Computed values

ωB97M-V/SMD//B3LYP-D4 with 12 explicit outer waters plus a DLPNO-CCSD(T) correction found without them run on the aqueous equilibrium [Ga(C2O4)(H2O)4]⁺ + C2O4²⁻ ⇌ [Ga(C2O4)2(H2O)2]⁻ + 2 H2O, ligand, in any protonation state: oxalate (remark: the same calculation in ωB97M-V/SMD missed its lab check; the method's mean absolute error on like measurements is 2.3 log units) finished: log K for binding at 25 °C = 7.4
r²SCAN-D4/SMD//B3LYP-D4 with 12 explicit outer waters run on the aqueous equilibrium [Y(H2O)8]³⁺ + NH2OH ⇌ [Y(NH2OH)(H2O)7]³⁺ + H2O, ligand, in any protonation state: hydroxylamine (remark: the same calculation in ωB97M-V/SMD missed its lab check; the method's mean absolute error on like measurements is 1.9 log units) finished: log K for binding at 25 °C = 4.3
PBE0-D3(BJ)/SMD//B3LYP-D4 with no outer waters run on the aqueous equilibrium [Ga(C2H3O2)(H2O)5]²⁺ + C2H3O2⁻ ⇌ [Ga(C2H3O2)2(H2O)4]⁺ + H2O, ligand, in any protonation state: acetate (remark: the same calculation in ωB97M-V/SMD missed its lab check; the method's mean absolute error on like measurements is 8.8 log units) finished: log K for binding at 25 °C = 12.2
PBE0-D3(BJ)/SMD//B3LYP-D4 with no outer waters run on the aqueous equilibrium [Co(NH3)5(H2O)]²⁺ + NH3 ⇌ [Co(NH3)6]²⁺ + H2O (remark: the same calculation in ωB97M-V/SMD missed its lab check; the method's mean absolute error on like measurements is 8.8 log units) finished: log K for binding at 25 °C = 2.2
PBE0-D3(BJ)/SMD//B3LYP-D4 with 12 explicit outer waters run on reaction [Zn(H2O)6]²⁺ + C6H4N3⁻ ⇌ [Zn(C6H4N3)(H2O)5]⁺ + H2O in aqueous solution, ligand, in any protonation state: benzotriazole (remark: the same calculation in ωB97M-V/SMD missed its lab check; the method's mean absolute error on like measurements is 2.2 log units) finished: log K for binding at 25 °C = 4.1
ωB97M-V/C-PCM//B3LYP-D4 with no outer waters run on ligand-exchange equilibrium [Cu(NH3)4(H2O)2]²⁺ + NH3 ⇌ [Cu(NH3)5]²⁺ + 2 H2O in water (remark: the same calculation in ωB97M-V/SMD missed its lab check) finished: log K for binding at 25 °C = 1.6
ωB97M-V/SMD//B3LYP-D4 with no outer waters run on [Fe(H2O)6]³⁺ + C5H5N ⇌ [Fe(C5H5N)(H2O)5]³⁺ + H2O in water, ligand, in any protonation state: pyridine (remark: this method missed its lab check; the method's mean absolute error on like measurements is 8.1 log units) finished: log K for binding at 25 °C = 3.2, standard reaction free energy ΔG° at 25 °C = -18.3 kJ mol⁻¹
DLPNO-CCSD(T)/CBS//B3LYP-D4 plus ωB97M-V/SMD solvation with no outer waters run on substitution of H2O in [Zn(H2O)6]²⁺ by F⁻ to give [ZnF(H2O)5]⁺ in water (remark: the same calculation in ωB97M-V/SMD missed its lab check; the method's mean absolute error on like measurements is 9.5 log units) finished: log K for binding at 25 °C = 14.8
ωB97M-V/C-PCM//B3LYP-D4 with no outer waters run on aqueous-phase ligand exchange [Al(C6H4O2)(H2O)4]⁺ + C6H4O2²⁻ → [Al(C6H4O2)2(H2O)2]⁻ + 2 H2O, ligand, in any protonation state: catecholate (remark: the same calculation in ωB97M-V/SMD missed its lab check) finished: log K for binding at 25 °C = 43.7
r²SCAN-D4/SMD//B3LYP-D4 with 12 explicit outer waters run on anation of [CoF3(H2O)3]⁻ by F⁻ to [CoF4(H2O)2]²⁻ in aqueous media (leaving group H2O) (remark: the same calculation in ωB97M-V/SMD missed its lab check; the method's mean absolute error on like measurements is 1.9 log units) finished: log K for binding at 25 °C = -7.4
ωB97M-V/SMD//B3LYP-D4 with no outer waters run on the aqueous equilibrium [In(H2O)6]³⁺ + HS⁻ ⇌ [In(HS)(H2O)5]²⁺ + H2O, ligand, in any protonation state: sulfide (remark: this method missed its lab check; the method's mean absolute error on like measurements is 8.1 log units) finished: log K for binding at 25 °C = 21.3, standard reaction free energy ΔG° at 25 °C = -121.5 kJ mol⁻¹
r²SCAN-D4/SMD//B3LYP-D4 with no outer waters run on reaction [Co(H2O)6]²⁺ + C3H5O3⁻ ⇌ [Co(C3H5O3)(H2O)5]⁺ + H2O in aqueous solution, ligand, in any protonation state: L-lactate (remark: the same calculation in ωB97M-V/SMD missed its lab check; the method's mean absolute error on like measurements is 8.8 log units) finished: log K for binding at 25 °C = 6.1